DFT results

HISS predicts that hexagonal Sr2NiCuP2 (space group P-6m2) has a computed E_gap of 0.00 eV.
optPBE-vdW gives trigonal MgCdSTe (space group P3m1) (ε_[0001] = +1%, uniaxial) a computed E_gap of 0.62 eV.
HISS gives CaYC4 (space group Cmmm) a computed E_gap of 0.00 eV.
r2SCAN gives tetragonal Sr2SeH2 (space group I4/mmm) (+2.25% shear deformation between [110] and [001]) a computed E_gap of 2.66 eV.